DFT results

formula	symmetry	system	theory	remark	result
(21-32) twin boundary in hcp hafnium	-	-	r2SCAN	not checked against measurements	work of cleaving the perfect crystal on the boundary's planes 4.20 J/m²
Ru adatom on free-standing single-layer 1H-MoS2 under 2% biaxial tensile strain, with one S vacancy in the top face and one in the bottom face as close as possible	-	where it lands	r2SCAN+rVV10	this method missed its lab check	distance from the sheet's mid-plane 1.85 Å
amorphous InGaZnO4 of low density (5.53 g/cm³)	-	O atom (bonded to 2 In, 1 Ga and 1 Zn; to 1 In, 1 Ga and 1 Zn without the defect; 3.36 Å from the defect) at an O vacancy (charge 0; the missing O was bonded to 2 In and 1 Ga; nearest metals In at 1.5 Å, In at 2.0 Å, Ga at 2.9 Å, Ga at 3.2 Å and In at 3.2 Å)	HSE06 on r2SCAN geometries	such values missed their lab check; a learned potential made the glass	quadrupole coupling C_Q of ¹⁷O 4.72 MHz
gas-phase reaction MoOF4 + SiH3NHSiH3 → Mo(N(SiH3)2)(OH)F4	-	second reactant: a molecular model of an imide bridge; surface modeled: silicon nitride	transition-state theory with Eckart tunneling on PBE0-D3(BJ)//ωB97X-D3(BJ)	not checked against measurements	log10 of the rate constant in cm³ molecule⁻¹ s⁻¹ (100 °C, high-pressure limit) -35.0; log10 of the rate constant in cm³ molecule⁻¹ s⁻¹ (200 °C, high-pressure limit) -30.9; log10 of the rate constant in cm³ molecule⁻¹ s⁻¹ (300 °C, high-pressure limit) -28.2; log10 of the rate constant in cm³ molecule⁻¹ s⁻¹ (400 °C, high-pressure limit) -26.2
ZrHfO4	Pc	Cu_Hf center, net spin 3 μB at charge 0 and 2 μB at charge -1	HISS	the same atoms are lower as another defect; the spin is unsure; this method missed its lab check	transition level above valence band (0/-1) 1.61 eV; transition level below conduction band (0/-1) 4.88 eV
isolated neutral Mg–Zr atom pair	-	lowest electronic state found, relative to the separate atoms	scalar-relativistic MP2	not checked against measurements	interaction energy (0.6 Å apart) 550.0 eV; interaction energy (0.7 Å apart) 325.4 eV; interaction energy (0.8 Å apart) 207.3 eV; interaction energy (0.9 Å apart) 140.2 eV; interaction energy (1 Å apart) 97.86 eV; interaction energy (1.1 Å apart) 67.32 eV
methylated a-SiO2 slab modeling SiOCH, bearing 2.8 Si-CH3 groups and 1.4 OH groups per nm²	-	reaction O-H* + Si3H8 → O-SiH2(SiH3)* + SiH4, 1.45 nm² cell, gas at 10 Pa	transition-state theory on ωB97M-V//r2SCAN+rVV10	r2SCAN+rVV10 missed its lab check on sticking probabilities; one patch of a glass that a learned potential made; the slab may have a lower form; with estimated vibrations	log10 of the net rate per site in s⁻¹, ignoring competing reactions (150 °C) -16.2; log10 of the net rate per site in s⁻¹, ignoring competing reactions (250 °C) -13.2; log10 of the net rate per site in s⁻¹, ignoring competing reactions (350 °C) -11.2; log10 of the net rate per site in s⁻¹, ignoring competing reactions (450 °C) -9.7
am-In2O3	-	O atom (bonded to 3 In; 3.71 Å from the defect) at interstitial H (charge -1; as a hydroxyl; nearest metals In at 2.6 Å, In at 2.7 Å, In at 3.0 Å, In at 3.2 Å and In at 3.2 Å)	r2SCAN	such values missed their lab check; a learned potential made the glass; it may ionize in a larger cell; metals trap two of the electrons, and in HSE06 such forms are almost never as stable as charge +1; includes a lasting rearrangement of the glass	quadrupole coupling C_Q of ¹⁷O 4.59 MHz; field-gradient asymmetry η 0.69
Mo((CH3)3CN)2(CH3NCH2)(N(CH3)2) adsorbed on Mo(111)	-	-	optB88-vdW//rev-vdW-DF2	the same calculation in rev-vdW-DF2 missed its lab check	formation energy (against Mo(s), CH4(g), NH3(g) and H2(g)) 5.20 eV
aqueous [Hf(H2O)8]4+ complex	-	square antiprismatic, singlet	B3LYP-D4/C-PCM with no outer waters	-	O-H bond length of the most positive H 0.972 Å; zero-point energy 524.6 kJ/mol; harmonic wavenumber of the symmetric stretch of the bonds to Hf 451 cm-1; coordination number of Hf 8
gaseous Ti(NMe2)⁺	-	triplet, cation of: (dimethylamido)titanium	r2SCAN-D4//ωB97X-D3(BJ)	the singlet is spin-contaminated, so the true gap is probably about twice this	electronic energy of the singlet relative to the triplet 0.46 eV
clean Si(100)-p(2×2) surface with asymmetric dimers	-	C atom (bonded to 3 H and O) of intact adsorbed SiMe3(OMe), coverage 0.85 per nm²	r2SCAN on r2SCAN+rVV10 geometries	at best metastable, as a reacted form is lower; less sure, as electrons probably drifted into a level that the hole pulls down	Bader charge of C (with the core hole, counting its charge) -0.67 e; adsorbate's gain of Bader electrons with the core hole (which overstates the charge transfer) 0.24
Al_Ga+F near the a-SiO2/a-InGaZnO4 interface (model 2)	-	6.4 Å into the amorphous InGaZnO4 from interface 1	HSE06	one site in one model; includes a wider rearrangement of the stack; an unsure charge correction; its depth differs with its charge; not checked against measurements	binding energy (positive if bound) relative to interstitial F 7.0 Å into the amorphous InGaZnO4 (Fermi level at the VBM of amorphous InGaZnO4) 1.27 eV
a C dangling bond (backed by three Si) near the interface of SiO2 on the polar faces of 4H-SiC (model 4)	-	0.9 Å into the 4H-SiC from interface 2, the C face, (000-1), of 4H-SiC against SiO2	r2SCAN	one site in one model; the same calculation in HSE06 failed its lab check	transition level above valence band of 4H-SiC (0/-1) 1.15 eV
the aqueous equilibrium [Mo(H2O)6]³⁺ ⇌ [Mo(OH)(H2O)5]²⁺ + H⁺	-	-	PBE0-D3(BJ)/SMD//B3LYP-D4 with no outer waters and a literature proton hydration energy	the same calculation in ωB97M-V/SMD missed its lab check; the method's mean absolute error on like measurements is 4.1 log units	pKa at 25 °C -0.6
a-HfO2 slab with 6.7 surface OH per nm²	-	reaction [C6H6N]* + MoCl5 → Cl* + [C6H6N]MoCl4 at a full inhibitor layer of aniline (bound by aniline + OH* → C6H6N* + H2O; 4.2 per nm²), less one molecule per cell,, 1.19 nm² cell	r2SCAN+rVV10	not checked against measurements; one patch of a glass that a learned potential made	transition-state energy (relative to the separated reactants) -0.89 eV; activation barrier (from the adsorbed state) 0.97 eV; reaction energy (from the separated reactants to the separated products) -0.86 eV
Bi on S's site in free-standing monolayer 2H-WS2	-	-	r2SCAN+rVV10	not checked against measurements	formation energy when neutral (from solid Bi and α-S) 3.04 eV
VOF3 in the solid state	-	layered structure, space group P21/c, 4 formula units per primitive cell	PBE0-D4//rev-vdW-DF2	the same calculation in rev-vdW-DF2 missed its lab check on differences between like compounds; melting and decomposition are ignored; the volume may be wrong, to judge by measurements	log10 of the vapor pressure in Pa (-150 °C) -3.7; log10 of the vapor pressure in Pa (-100 °C) 1.8; log10 of the vapor pressure in Pa (-50 °C) 4.7; log10 of the vapor pressure in Pa (25 °C) 7.3; sublimation temperature at a vapor pressure of 1 Torr 178 K
(di-sec-butylamino)silane adsorbed on hydroxylated α-Al2O3(0001), with 15.3 bridging OH per nm²	-	coverage 0.73 per nm², intact	rev-vdW-DF2//r2SCAN+rVV10	not checked against measurements	adsorption energy (negative if bound) -0.70 eV
OsOF3 → OsOF2 + F (gas phase)	-	-	r2SCAN-D4//ωB97X-D3(BJ)	not checked against measurements	bond dissociation energy at 0 K 4.04 eV
amorphous 2:1:2 indium-gallium-zinc oxide	-	O atom (bonded to 2 In, 1 Ga and 1 Zn; 3.99 Å from the defect) at interstitial H (charge -1; as H on metal; nearest metals In at 1.8 Å, Zn at 1.8 Å, In at 3.0 Å, Zn at 3.1 Å and Zn at 3.2 Å)	LAK on r2SCAN geometries	such values missed their lab check; a learned potential made the glass; usually not the lowest form at this charge	quadrupole coupling C_Q of ¹⁷O -2.09 MHz
amorphous gallium zinc oxide with an atomic Ga:Zn ratio of 1:5	-	Zn atom (bonded to 4 O at 1.95 to 2.33 Å), defect-free, quenched sample 2	r2SCAN with semicore states	such values missed their lab check; a learned potential made the glass	quadrupole coupling C_Q of ⁶⁷Zn 33.4 MHz
SnZn2O4	P4_122	Ag_Sn center, with the pure elements as reservoirs	HSE06	not checked against measurements	formation energy with Fermi level in mid gap 7.12 eV; most stable charge with Fermi level in mid gap -1 e; formation energy with Fermi level at valence band top (charge +1) 6.18 eV; formation energy with Fermi level at valence band top (charge 0) 7.17 eV; formation energy with Fermi level at valence band top (charge -1) 8.78 eV; formation energy with Fermi level at valence band top (charge -2) 11.46 eV
amorphous 5:1:6 indium-gallium-zinc oxide	-	Zn atom (bonded to 4 O; 3.77 Å from the defect) at interstitial H (charge -1; as H on metal; nearest metals Zn at 1.7 Å, Zn at 1.8 Å, Zn at 2.7 Å, Zn at 3.1 Å and Zn at 3.2 Å)	HSE06 on r2SCAN geometries	such values missed their lab check; a learned potential made the glass; usually not the lowest form at this charge	quadrupole coupling C_Q of ⁶⁷Zn 30.6 MHz
polar orthorhombic (Pca21) ZrO2 with Ba on 3.12% of the cation sites and compensating vacancies on 1.56% of the O sites	-	(111) film at -3% biaxial strain, one quasi-random Zr31BaO63 cell, single domain, axis 1 the long one and 3 along the polarization as counted from fluorite	r2SCAN	not checked against measurements	piezoelectric constant e33 -2.60 C/m²; piezoelectric constant e31 -1.42 C/m²; piezoelectric constant e32 -2.64 C/m²; piezoelectric constant e15 -0.17 C/m²; piezoelectric constant e24 0.75 C/m²
am-Ga2O3	-	Ga atom (neighbours O at 1.80, 1.81, 1.85 and 1.85 Å; nearest metal Ga at 3.02 Å; 4.53 Å from the defect) at an O vacancy (charge +1; the missing O was bonded to 3 Ga; nearest metals Ga at 1.7 Å, Ga at 1.9 Å, Ga at 2.4 Å, Ga at 3.3 Å and Ga at 3.6 Å)	LAK on r2SCAN geometries	not checked against measurements; a learned potential made the glass; the isotropic part lacks core polarization; this form is never the stable one in HSE06	isotropic ⁶⁹Ga hyperfine coupling 69.9 MHz; principal ⁶⁹Ga hyperfine value (smallest in size) 66.4 MHz; principal ⁶⁹Ga hyperfine value (middle in size) 66.6 MHz; principal ⁶⁹Ga hyperfine value (largest in size) 76.7 MHz
the reaction Ir(MeCp)* + O* → Ir(cyclo[C(CH2)CHCHCHCH])* + OH* on Ir(211)	-	-	r2SCAN+rVV10//rev-vdW-DF2	this method puts whole depositions too far uphill	reaction energy (each species adsorbed separately) -0.79 eV
gaseous ClF2⁺	-	singlet, cation of: chlorine difluoride	ωB97X-D3(BJ)	-	harmonic wavenumber (mode 1 of 3 in ascending order) 376 cm-1; harmonic wavenumber (mode 2 of 3 in ascending order) 908 cm-1; harmonic wavenumber (mode 3 of 3 in ascending order) 925 cm-1
isolated neutral He–Ni atom pair	-	lowest electronic state found, relative to the separate atoms	scalar-relativistic ωB97M-V	not checked against measurements	interaction energy (0.6 Å apart) 66.30 eV; interaction energy (0.7 Å apart) 38.56 eV; interaction energy (0.8 Å apart) 22.49 eV; interaction energy (0.9 Å apart) 13.03 eV; interaction energy (1 Å apart) 7.533 eV; interaction energy (1.1 Å apart) 4.418 eV
initially adsorbate-free W(110) slab with O added at an areal density of 1.2 nm⁻²	-	recoil ejection of O from the surface, kick along the outward normal to the O atom, which has 3 O-W bonds to the surface and is outermost, 0.85 nm² cell at 0 K, one trajectory after a recoil of 7.635 eV	r2SCAN molecular dynamics	-	rise of the O (at 5.82 fs) 0.54 Å; rise of the O (at 12.95 fs) 1.06 Å; rise of the O (at 23.22 fs) 1.58 Å; rise of the O (at 34.91 fs) 2.02 Å; rise of the O (at 52.47 fs) 2.53 Å
Ir on 1L 1T-HfS2 (one adsorbed atom)	-	including any reaction with the surface	PBEsol	the same calculation in r2SCAN+rVV10 missed its lab check; it reacts with the surface, and a lower structure may well be missing	binding energy against the free atom (positive if bound) 6.15 eV
N_O defect in a-In-Ga-Zn-O with a cation ratio of In:Ga:Zn = 2:1:1	-	at an O site originally bonded to Zn at 1.94 Å, In at 2.12 Å, In at 2.14 Å, In at 2.19 Å	HISS	a learned potential made the glass; not checked against measurements, and a related check on crystals missed; a single hole may be bound too weakly; one site in one model	transition level below conduction band (+1/0) 0.97 eV; transition level below conduction band (0/-1) 1.62 eV; transition level above valence band (+1/0) 2.26 eV; transition level above valence band (0/-1) 1.61 eV